Simulation summary

* the first intermediate in the aqueous cleavage of the Si-N bond of Si(NHSiH3)(OH)2-NHSiH3 (a cluster model of silicon nitride) by H3PO4 with H3O⁺, 3 further explicit waters, etchant at 1 mol/L, its parts already together, associative path; at this point: adduct: ωB97M-V/SMD//B3LYP-D4 Si-N WBO (bond to leaving group) 0.72, IAO net charge q(Si) of the central atom 1.80 e, q_IAO(leaving N) -1.17 e
* the second transition state in the aqueous cleavage of the Si-N bond of Si(NH2)3-NH2 (a cluster model of silicon nitride) by H3PO4, 2 further explicit waters, etchant at 1 mol/L, associative path; at this point: Si-N breaks: ωB97M-V/SMD//B3LYP-D4 Si-N WBO (bond to leaving group) 0.07, IAO net charge q(Si) of the central atom 1.83 e, q_IAO(leaving N) -0.86 e
* sixth transition state in the aqueous cleavage of the Si-N bond of Si(NH2)2(OH)-NHSiH3 (a cluster model of silicon nitride) by H3PO4, 4 further explicit waters, etchant at 1 mol/L, associative path; at this point: Si-N breaks: ωB97M-V/SMD//B3LYP-D4 Si-N WBO (bond to leaving group) 0.10, IAO net charge q(Si) of the central atom 1.83 e, q_IAO(leaving N) -1.00 e
* third intermediate in the aqueous cleavage of the Si-N bond of Si(NH2)(OH)2-N(SiH3)2 (a cluster model of silicon nitride) by HF2⁻ with NH4⁺, 3 further explicit waters, etchant at 1 mol/L, its parts already together, associative path; at this point: adduct: ωB97M-V/SMD//B3LYP-D4 Si-N WBO (bond to leaving group) 0.42, IAO net charge q(Si) of the central atom 1.86 e, q_IAO(leaving N) -1.10 e
* the first intermediate in the aqueous cleavage of the Si-N bond of Si(NH2)(OH)2-NHSiH3 (a cluster model of silicon nitride) by H2PO4⁻, 3 further explicit waters, etchant at 1 mol/L, associative path; at this point: adduct: ωB97M-V/SMD//B3LYP-D4 Si-N WBO (bond to leaving group) 0.75, IAO net charge q(Si) of the central atom 1.80 e, q_IAO(leaving N) -1.19 e
* second intermediate minimum on the reaction profile for Si–N scission by OH⁻ in the water-solvated silicon nitride model cluster Si(NH2)2F-NHSiH3, 6 further explicit waters, etchant at 1 mol/L, associative path; at this point: adduct: ωB97M-V/SMD//B3LYP-D4 Si-N WBO (bond to leaving group) 0.36, IAO net charge q(Si) of the central atom 1.80 e, q_IAO(leaving N) -0.95 e, Wiberg bond index (WBI) for the new Si-O bond 0.70
* second transition state in the aqueous cleavage of the Si-N bond of Si(CH3)(OH)2-NHSiH3 (a cluster model of SiCN) by HF with H3PO4, 3 further explicit waters, etchant at 1 mol/L, its parts already together, associative path; at this point: Si-N breaks: ωB97M-V/SMD//B3LYP-D4 Si-N WBO (bond to leaving group) 0.20, IAO net charge q(Si) of the central atom 1.82 e, q_IAO(leaving N) -0.97 e
* intermediate in the aqueous cleavage of the Si-N bond of Si(OPO(OH)2)(OH)2-NHSiH3 (a cluster model of nitride in phosphoric acid) by water (helped by NH3), 3 further explicit waters, etchant at 1 mol/L, associative path; at this point: adduct: ωB97M-V/SMD//B3LYP-D4 Si-N WBO (bond to leaving group) 0.39, IAO net charge q(Si) of the central atom 1.84 e, q_IAO(leaving N) -0.94 e
* TS1 of aqueous Si–N scission by OH⁻ with N(CH3)4⁺ in the SiN cluster model Si(NHSiH3)(NH2)2–NH2, 3 further explicit waters, etchant at 1 mol/L, its parts already together, associative path; at this point: Si-O forms: ωB97M-V/SMD//B3LYP-D4 Si-N WBO (bond to leaving group) 0.81, IAO net charge q(Si) of the central atom 1.71 e, q_IAO(leaving N) -1.03 e, Si-O Wiberg bond order (forming bond) 0.14